At the r2SCAN level, Te on As's site at the As core of the 90° Shockley partial in GaAs (space group F-43m) (Burgers vector 1/6⟨112⟩, line along ⟨110⟩, glide plane (111), core structure: glide set, with the double-period reconstruction, one defect per 16.0 Å of line) shows a nearest-neighbour distance of Te in the bulk, charge state +1 of 2.68 Å and a net charge on the tellurium atom from Löwdin population analysis, for the bulk defect with total charge +1 of 0.30 e.
According to r2SCAN+rVV10, CF4 on unpassivated GaN(10-10) (molecular adsorbate, areal density 1.01 nm⁻²) has a minimum nonbonded F(ads)···Ga(surf) distance of 2.60 Å and a largest C-F bond length change, adsorbed minus free molecule of 0.023 Å.
At the PBEsol ΔSCF on r2SCAN geometries level, Ge on Si's site next to Ge on Si's site in diamond cubic Si (space group Fd-3m) (charge 0, atom: Ge with 3 Si at 2.39 Å and 1 Ge at 2.43 Å, part of the defect) (remark: such values missed their lab check; one k-point can split like atoms by about 0.3 eV) shows a Ge 2p core-level binding energy shift relative to substitutional Ge on the Si site in charge state 0 of 0.00 eV.
According to DD-PBE0 on HSE06 geometries, a vacancy on the oxygen sublattice in sinoite (disilicon dinitride oxide) (charge -1, spin 1/2, about C1 symmetry, nucleus: N with 3 Si at 1.72 to 1.79 Å, 1.79 Å from the atom with the most spin) has an isotropic ¹⁴N hfcc of 17.6 MHz, a ¹⁴N anisotropic hyperfine constant b (A∥ = a + 2b) of 0.66 MHz, a quadrupolar coupling constant CQ for nitrogen-14 of -2.28 MHz and a Voronoi spin population of the atom of 0.028 electrons.
According to HISS, O vacancy with added H near the amorphous HfO2/amorphous InGaZnO4 interface (in the amorphous InGaZnO4, 1.0 Å away from interface 1) (remark: one site in one model; includes a wider rearrangement of the stack; a lower structure may be missing; the passivant doesn't stay bonded at the defect; not checked against measurements) has a H binding energy at fixed charge state q = +2 (free-atom reference, positive = bound) of 1.13 eV, a binding energy Eb referenced to an isolated H atom, positive for a bound state, for the Fermi level at the valence band maximum of amorphous InGaZnO4 of 6.28 eV, an Eb(H) at EF = midgap of a-InGaZnO4 (vs. free H atom, Eb > 0 means bound) of 4.51 eV and a binding energy Eb referenced to an isolated H atom, positive for a bound state, for the Fermi level at the conduction band minimum of amorphous InGaZnO4 of 2.73 eV.
At the harmonic transition-state theory on r2SCAN+rVV10//rev-vdW-DF2 level, SiH4(ads) → SiH3(ads) + H(ads) on TiSi2(111) (C54 phase, Si termination, Br precoverage 8.8 nm⁻²) (1.36 nm² surface supercell) (remark: the same calculation in rev-vdW-DF2 missed its lab check on clean surfaces' barriers; the surface itself rearranges; an adsorbed state may be short-lived; the layer has a lower arrangement that the search missed; the barrier may be too high, as the path starts above the reactants' lowest state; counts from the reactant's rearranged layer; the top may be too high, as its layer is in a higher form than the reactant's; the search may have missed a lower arrangement of the layer; may include a further rebuilding of the surface; the layer is metastable) shows a log10 of the backward rate constant in site⁻¹ s⁻¹ at 300 °C and unit coverages of 7.1.
According to rev-vdW-DF2, interstitial nitrogen just below the silicon-terminated (111) surface of NiSi2 (2.0 N nm⁻², minimum-energy site for 2.58 Å ≤ depth ≤ 5.16 Å) (remark: a whole plane shifted sideways, so it may depend on the slab's size) has a z(N) − z(top atoms of clean surface) of -4.92 Å, a distance between N and the closest Si atom of 1.69 Å, a distance between N and the closest Ni atom of 1.85 Å and a net Bader charge of N of -1.89 e.
At the PBEsol level, polar orthorhombic (Pca21) Hf0.5Zr0.5O2 with Sc on 6.25% of the cation sites and compensating vacancies on 1.56% of the O sites ((001)-oriented film at -3% biaxial strain, single Hf15Zr15Sc2O63 special quasirandom structure) (remark: not checked against measurements) shows a ⟨ε^S⟩, static relative permittivity of 22.2, an out-of-plane static relative permittivity of the film, strain-clamped of 24.8, a ⟨ε∞⟩ of 5.30, a κ along the long axis a (static, fixed strain) of 19.1, a strain-clamped static dielectric constant εbb of 22.6 and a static relative permittivity εr along the polar c-axis at constant strain of 24.8.